Computed values

compound & case & theory & remark & closest Ta-Ni approach [Å] & closest Ta-Ta approach [Å] & closest Ta-Al approach [Å] & extra boundary-normal displacement of the grains compared with the clean boundary (positive = expansion) [Å] \\
\hline
Ta substituting for Al at the Σ5 (310)[001] symmetric tilt grain boundary in CsCl-type NiAl & 3.86 solute atoms per nm² & r²SCAN & the solute changed the boundary's structure & 2.52 & 2.86 & 2.88 & 0.05 \\